Calculated properties

Li₂BaW₂O₈ [P-3, #147] / r²SCAN (remark: without LO-TO splitting) / highest Γ-point phonon frequency 995 cm-1
dithallium oxide (Tl₂O) [P-3m1, #164] / r2SCAN+rVV10 (remark: without LO-TO splitting) / highest Γ-point phonon frequency 315 cm-1
Zr(SCN)₂S [P-1, #2] / r²SCAN (remark: without LO-TO splitting) / highest Γ-point phonon frequency 2107 cm-1
Mg₇H₁₂F₂ [Cm, #8] / HSE06 (remark: without LO-TO splitting) / highest Γ-point phonon frequency 1446 cm-1
Sr₃Ru(CN)₄ [Cm, #8] / r2SCAN+rVV10 (remark: without LO-TO splitting) / highest Γ-point phonon frequency 1901 cm-1
orthorhombic calcium hafnium oxide / r²SCAN (remark: without LO-TO splitting) / highest Γ-point phonon frequency 794 cm-1
TlScO₂ [R-3m, #166] / r²SCAN (remark: without LO-TO splitting) / highest Γ-point phonon frequency 514 cm-1
InTeI [P2₁/c, #14] / r2SCAN+rVV10 (remark: without LO-TO splitting) / highest Γ-point phonon frequency 191 cm-1
K₂Mo₄O₁₃ [P6, #168] / r²SCAN (remark: without LO-TO splitting) / highest Γ-point phonon frequency 960 cm-1
lead(II) metavanadate (PbV₂O₆) [C2/m, #12] / r²SCAN (remark: without LO-TO splitting) / highest Γ-point phonon frequency 977 cm-1
Nd₃GaO₆ [Cmc2₁, #36] / r²SCAN (remark: without LO-TO splitting) / highest Γ-point phonon frequency 652 cm-1
Nd2Ti2O7 [P21] / PBEsol (remark: without LO-TO splitting) / highest Γ-point phonon frequency 801 cm-1
CsNaAc2O4 [P3m1] / PBEsol (remark: without LO-TO splitting) / highest Γ-point phonon frequency 401 cm-1
TaO₂(ClO₂) [P2₁, #4] / r²SCAN (remark: without LO-TO splitting) / highest Γ-point phonon frequency 944 cm-1
SrLu2Al2O7 [Ima2] / r²SCAN (remark: without LO-TO splitting) / highest Γ-point phonon frequency 829 cm-1
LiCdInO₃ [C2/m, #12] / r²SCAN (remark: without LO-TO splitting) / highest Γ-point phonon frequency 524 cm-1